First-principles data

Q: What does transition-state theory on rev-vdW-DF2 with r2SCAN+rVV10's prefactor give for a single Ti adatom on monolayer MoTe2 (remark: the same calculation in r2SCAN+rVV10 missed its lab check on barriers; a closer site of lower spin may have been missed)?
A: The rate per path of hopping in the easiest direction (25 °C) is 100000 s⁻¹, the rate per path of hopping in the easiest direction (100 °C) is 3.6e+06 s⁻¹, the rate per path of hopping in the easiest direction (250 °C) is 2.1e+08 s⁻¹ and the rate per path of hopping in the easiest direction (400 °C) is 2.1e+09 s⁻¹.

Q: What does transition-state theory on r2SCAN+rVV10 give for a single Au adatom on monolayer h-BN under 1.5% of biaxial tension (remark: this method missed its lab check on barriers)?
A: The rate per path of hopping in the easiest direction (25 °C) is 2.5e+10 s⁻¹ and the rate per path of hopping in the easiest direction (100 °C) is 5.6e+10 s⁻¹.

Q: What does transition-state theory on RPBE with r2SCAN+rVV10's prefactor give for Mn/Pt(111) (single adatom) (remark: the same calculation in r2SCAN+rVV10 missed its lab check on barriers)?
A: The rate per path of hopping in the easiest direction (25 °C) is 1.1e+10 s⁻¹, the rate per path of hopping in the easiest direction (100 °C) is 3.3e+10 s⁻¹ and the rate per path of hopping in the easiest direction (250 °C) is 1.1e+11 s⁻¹.

Task: estimate the transition-state theory on PBEsol with r2SCAN+rVV10's prefactor result for a single W atom adsorbed on a pseudomorphic Ta bilayer on Mo(110) (remark: not checked against measurements; the added element's arrangement is assumed).
Answer: rate per path of hopping in the easiest direction (25 °C) 46 s⁻¹, rate per path of hopping in the easiest direction (100 °C) 6200 s⁻¹, rate per path of hopping in the easiest direction (250 °C) 1.7e+06 s⁻¹ and rate per path of hopping in the easiest direction (400 °C) 3.8e+07 s⁻¹

Task: estimate the transition-state theory on rev-vdW-DF2 with r2SCAN+rVV10's prefactor result for a single Co adatom on bare W-terminated WC(0001) (remark: the same calculation in r2SCAN+rVV10 missed its lab check on barriers).
Answer: rate per path of hopping in the easiest direction (25 °C) 67000 s⁻¹, rate per path of hopping in the easiest direction (100 °C) 2.4e+06 s⁻¹, rate per path of hopping in the easiest direction (250 °C) 1.4e+08 s⁻¹ and rate per path of hopping in the easiest direction (400 °C) 1.3e+09 s⁻¹

Q: What does transition-state theory on r2SCAN+rVV10 give for a single Y adatom on Ir(100) (remark: this method missed its lab check on barriers)?
A: The rate per path of hopping in the easiest direction (25 °C) is 2.9 s⁻¹, the rate per path of hopping in the easiest direction (100 °C) is 720 s⁻¹, the rate per path of hopping in the easiest direction (250 °C) is 380000 s⁻¹ and the rate per path of hopping in the easiest direction (400 °C) is 1.2e+07 s⁻¹.

Task: estimate the transition-state theory on r2SCAN+rVV10 result for one adsorbed Cu atom on a (111)-oriented Au substrate compressed by 1.5% along both in-plane directions (remark: not checked against measurements; only a scale, as the barrier is under 3 kT).
Answer: rate per path of hopping in the easiest direction (250 °C) 2.2e+11 s⁻¹ and rate per path of hopping in the easiest direction (400 °C) 3.8e+11 s⁻¹

Task: estimate the transition-state theory on r2SCAN+rVV10 result for an individual palladium atom adsorbed on Si(111) whose outermost atoms are each terminated by one fluorine atom (remark: this method missed its lab check on barriers; the adatom is metastable, as it's lower once it enters or rearranges the surface; it lies within the top layers, so is no ordinary adatom; the saddle lies beneath the surface; an idealized termination).
Answer: rate per path of hopping in the easiest direction (25 °C) 4.3e+07 s⁻¹, rate per path of hopping in the easiest direction (100 °C) 4e+08 s⁻¹, rate per path of hopping in the easiest direction (250 °C) 5e+09 s⁻¹ and rate per path of hopping in the easiest direction (400 °C) 2e+10 s⁻¹

Q: What does transition-state theory on rev-vdW-DF2 give for a single Re adatom on bare β-Mo2N(001) (remark: the same calculation in r2SCAN+rVV10 missed its lab check on barriers; the adatom is metastable, as it's lower once it enters or rearranges the surface; functionals disagree on its spin)?
A: The rate per path of hopping in the easiest direction (25 °C) is 5.9e-08 s⁻¹, the rate per path of hopping in the easiest direction (100 °C) is 0.00043 s⁻¹, the rate per path of hopping in the easiest direction (250 °C) is 11 s⁻¹ and the rate per path of hopping in the easiest direction (400 °C) is 3100 s⁻¹.

Task: estimate the transition-state theory on r2SCAN+rVV10 result for a single Co atom adsorbed on a pseudomorphic Pt bilayer on Ru(0001) (remark: not checked against measurements; the adatom is metastable, as it's lower once it enters or rearranges the surface; the added element's arrangement is assumed).
Answer: rate per path of hopping in the easiest direction (25 °C) 4.8e+09 s⁻¹, rate per path of hopping in the easiest direction (100 °C) 1.7e+10 s⁻¹ and rate per path of hopping in the easiest direction (250 °C) 6.9e+10 s⁻¹

Task: estimate the transition-state theory on RPBE with r2SCAN+rVV10's prefactor result for C/Rh(100) (single adatom) (remark: the same calculation in r2SCAN+rVV10 missed its lab check on barriers).
Answer: rate per path of hopping in the easiest direction (25 °C) 1.7e-10 s⁻¹, rate per path of hopping in the easiest direction (100 °C) 6e-06 s⁻¹, rate per path of hopping in the easiest direction (250 °C) 0.90 s⁻¹ and rate per path of hopping in the easiest direction (400 °C) 660 s⁻¹

Q: What does transition-state theory on PBEsol with r2SCAN+rVV10's prefactor give for Ge/Re(0001) (single adatom) (remark: the same calculation in r2SCAN+rVV10 missed its lab check on barriers)?
A: The rate per path of hopping in the easiest direction (25 °C) is 3.3e+09 s⁻¹, the rate per path of hopping in the easiest direction (100 °C) is 1.2e+10 s⁻¹ and the rate per path of hopping in the easiest direction (250 °C) is 5.5e+10 s⁻¹.